With r2SCAN+rVV10, we obtain for a loss peak (mostly the bend of NH bonded to two Si) in the infrared difference spectrum (after less before, reacting groups only, field normal to the surface, 20 cm-1 line width) of the step N-H* + MoCl5 → N-MoCl4* + HCl on β-Si3N4(0001) covered with NH2 (6.0 nm⁻²) and NH (6.0 nm⁻²) (1.5 nm² cell) (remark: not checked against measurements; the product may have lower forms) an IR band strength lost per cell, taken as that of one line with the same peak amplitude of 23 km/mol.

With r2SCAN+rVV10, we obtain for a loss peak (mostly the O-H stretch of weakly hydrogen-bonded OH bonded to Si; the lower in wavenumber of 2 such) in the infrared difference spectrum (after less before, reacting groups only, field normal to the surface, 20 cm-1 line width) of the step O-MoCl4* + H2O → O-MoCl3(OH)* + HCl (earlier: MoCl5 binds at O-H and loses Cl as HCl) on α-cristobalite SiO2(101) surface with 4.9 single silanol groups per nm² (1.6 nm² cell) (remark: not checked against measurements; the product may have lower forms) an IR band strength lost per cell, taken as that of one line with the same peak amplitude of 100 km/mol.

Calculations on a loss peak (mostly the antisymmetric C-H stretch of CH3 bonded to Si) in the infrared difference spectrum (after less before, reacting groups only, field normal to the surface, 20 cm-1 line width) of the step SiH2CH3* → SiH* + CH4(g) (at two bonded surface atoms (Si-SiH2CH3 and Si-H)) on Si(110) surface with all other sites capped by H (1.3 nm² cell) with r2SCAN+rVV10 (remark: not checked against measurements; this method's intensities are noisy on Si and Ge, and weak ones by twofold or more; the product may have lower forms) yield an IR band strength lost per cell, taken as that of one line with the same peak amplitude of 2.0 km/mol.